When the (011̄) C₁₈H₃₆La₂O₁₈S₆ surface [P1̄] (outermost layer H (out of CH₂), subsurface H (out of H₂S), a half layer of H, HS (out of H₂S), O, CH (out of CH₂) and CO) is calculated with r2SCAN+rVV10, the surface energy σ is 0.30 J/m^2. When the (100) orthorhombic barium plutonate surface (outermost layer 2 O, subsurface BaO) is calculated with r²SCAN, the surface energy σ is 0.97 J/m^2. When the (010) AlInZnO₄ surface [Cmcm] (outermost layer 2 O, subsurface Zn) is calculated with r²SCAN, the surface energy σ is 1.30 J/m^2. We ran r²SCAN on the (100) MoZrN₂ surface [Pnma] (outermost layer Zr, subsurface N, N and Mo) and found that its surface energy σ is 2.39 J/m^2. We ran r²SCAN on the (101̄0) Ga₅IrSc₃ surface [P6̄2m] (outermost layer Sc, subsurface Ga) and found that its surface energy σ is 1.62 J/m^2. When the (110) In₅CaO₈ surface [F4̄3m] (outermost layer a half layer of O, subsurface a half layer of In, a half layer of O and CaIn₃O₄) is calculated with r²SCAN, the surface energy σ is 1.08 J/m^2. When the (010) MgSiAsP surface [Cc] (outermost layer P, subsurface Si) is calculated with r²SCAN, the surface energy σ is 0.81 J/m^2. When the (011) surface of V3B4 [Immm] (ending in half a plane of V over V and B) is calculated with r²SCAN, the surface energy σ is 4.29 J/m^2.